DFT results

According to PBEsol, harmonic, KTb2CuS4 (Cmcm) has a mean force constant of Cu (PBEsol) of 73 N/m.